First-principles data

Q: What does r2SCAN+rVV10 give for W_6 cluster supported on a WS2 monolayer (lowest form found, unreacted with the surface) (remark: this method missed its lab check; the intact adatom is only metastable)?
A: The island binding energy per atom with respect to well-separated adatoms (> 0 if bound) is 3.56 eV.

Q: What does PBEsol give for an adsorbed Re2 cluster on an α-cristobalite SiO2(101) slab with areal densities of 2.4 nm⁻² for OSi(CH3)3 and 2.4 nm⁻² for OH (lowest form found, unreacted with the surface) (remark: the same calculation in r2SCAN+rVV10 missed its lab check; an atom lies within the surface; may include a change of the surface itself; rests on an intact structure that is metastable against reacting with the surface)?
A: The island binding energy per atom with respect to well-separated adatoms (> 0 if bound) is 2.69 eV and the dissociation energy for loss of one atom as an isolated adatom is 5.38 eV.

Task: estimate the r2SCAN+rVV10 result for Pd_4 cluster supported on a MoSe2 monolayer (lowest form found, unreacted with the surface) (remark: this method missed its lab check).
Answer: island binding energy per atom with respect to well-separated adatoms (> 0 if bound) 0.25 eV, dissociation energy for loss of one atom as an isolated adatom 0.50 eV, energy released per atom on forming the adsorbed cluster from free gas-phase atoms (positive if exothermic) 2.73 eV and energy cost of dividing into two surface-bound clusters with 2 and 2 atoms 0.82 eV

Q: What does rev-vdW-DF2 give for a 3-atom Co cluster on bare hexagonal La2O3(0001) (lowest form found, unreacted with the surface) (remark: the same calculation in r2SCAN+rVV10 missed its lab check)?
A: The island binding energy per atom with respect to well-separated adatoms (> 0 if bound) is 1.61 eV, the dissociation energy for loss of one atom as an isolated adatom is 2.61 eV, the formation energy per atom relative to the bulk metal is 2.06 eV and the energy released per atom on forming the adsorbed cluster from free gas-phase atoms (positive if exothermic) is 3.11 eV.